Formula	Symmetry	System	Theory	Remark	Result
tetragonal CaLaS2 (110)	P4/mmm, #123	d_slab = 17.2 Å	HSE06 hybrid DFT	-	calculated band gap 0.00 eV
tetragonal NbNi2Al5 (100)	I4/mmm, #139	d_slab = 7.9 Å	MACE-MPA-0 (machine-learned potential)	-	surface energy σ 1.72 J m⁻²
monoclinic Mg5CdHg2Se8	Cm, #8	-	PET-OMAD-S (machine-learned potential)	-	formation enthalpy -0.87 eV/atom
Ti2Ni9Zn	P4/mmm	neutral Ni-on-Zn antisite, 48-atom cell	r2SCAN meta-GGA	-	density of states N(E) averaged over approximately E_F ± 0.4 eV 0.632 states/eV per atom; spin polarization near the Fermi level -42.60 %; total magnetic moment per cell 6.676 μB; highest spin magnetic moment among all atomic sites 0.961 μB
hexagonal UPtSn	P-62m, #189	-	PBEsol+D3(BJ)-ATM	-	net magnetization 0.86 μ_B/atom
monoclinic Mg4Zn12S4Te11I	Cm, #8	-	r2SCAN meta-GGA	-	a-axis lattice constant 14.74 Å; b-axis lattice constant 17.05 Å; c-axis length 8.558 Å
tetragonal CoAgAl2	I-4m2, #119	copper substitutional on cobalt (Cu_Co), 1/9 substitution	r2SCAN meta-GGA	-	density of states N(E) averaged over approximately E_F ± 0.4 eV 0.365 states/eV per atom
monoclinic La4OsRhFe2Si8	Cm, #8	-	MACE-MPA-0 (machine-learned potential)	-	volume 18.7 Å3/atom
tetragonal AuAgIn4	P4/mmm, #123	-	DFT (PBEsol)	-	volume 23.4 Å3/atom
orthorhombic Cd7ZnS8	Imm2, #44	mercury substitutional on cadmium (Hg_Cd) (site 3 of 4), 1/14 substitution	GW (G0W0 from r²SCAN)	-	calculated widest gap in the density of states around E_F 0.932 eV; calculated ε(lowest unoccupied) − ε(highest occupied) 0.932 eV
hexagonal PdGaO2	P6_3/mmc, #194	neutral hydrogen interstitial (H_i), 32-atom supercell, referenced to the pure elements	LAK	doubtful: it includes the strain energy of another functional's geometry	formation enthalpy 0.18 eV
monoclinic Au3In2Bi2 (110)	C2/m, #12	d_slab = 4.1 Å	HSE06 hybrid DFT	doubtful: it includes the strain energy of another functional's geometry	surface energy σ 0.54 J m⁻²